DFT results

Calculations on AsClO4Th (P4/nmm) with r²SCAN yield a net magnetization of 0.00 Bohr magnetons per atom.

Calculations on BiF4K (I4_1/amd) with r²SCAN yield a crystallographic density Dx of 5.53 g/cm^3, an energy above the convex hull of competing phases of 30 meV/atom and a cohesive energy of the solid of 3.87 eV per atom.

Calculations on Bi2Mn3O2Sr2 (I4/mmm) with r²SCAN yield a net magnetization of 0.00 Bohr magnetons per atom.

Calculations on ClKO4Si2 (R-3m) with r2SCAN+rVV10 yield a crystallographic density Dx of 2.02 g/cm^3, an energy above the convex hull of competing phases of 74 meV/atom and a cohesive energy of the solid of 5.70 eV per atom.